| Compound | Case | Method | Remark | Change in work function on coating [eV] |
|---|---|---|---|---|
| clean RuAl(110) | ordered monolayer of the phosphonic acid C11H25O3P (R-PO(OH)2 → RPO3H* + ½ H2, R = undecyl), molecules packed at 3.19 per nm², 2 to a cell | rev-vdW-DF2 | this kind of calculation missed its lab check; r2SCAN+rVV10's magnetism here may be an artefact; such changes were mostly too negative | -1.48 |
| pristine (100) facet of Cu | ordered monolayer of the carboxylic acid C8H8O2 (R-COOH → RCOO* + ½ H2, R = benzyl), molecules packed at 3.94 per nm², 2 to a cell | BEEF-vdW on rev-vdW-DF2 geometries | this kind of calculation missed its lab check; such changes were mostly too negative | -0.46 |